C14 Laves phase HfCr<sub>2</sub> was studied in DFT (PBEsol), where its density of states N(E) averaged over approximately E<sub>F</sub> ± 0.4 eV equals 0.833 states/eV per atom.

Within revTPSS, a (110)-oriented surface of cubic boron nitride in F-43m, #216 (3.8 Å film) is found to have a surface formation energy of 3.14 J m-2.

VMoCo2Ni2 in C2 was studied in WC, where its density of states N(E) averaged over approximately E<sub>F</sub> ± 0.4 eV equals 1.181 states/eV per atom.

A (010)-oriented surface of monoclinic AgCuO<sub>2</sub> in C2/m, #12 (7.1 Å film) was studied in DFT (PBE), where its density of states N(E) averaged over approximately E<sub>F</sub> ± 0.2 eV equals 0.735 states/eV per atom.